## Hg₅S₃Se₂ (R3m)
HSEsol results
calculated band-gap energy: 0.00 eV

## TaVO₅ (Pm), in the TaNbO₅ lattice
PBE results
harmonic mean of the directional hole effective masses: 2.716 m_0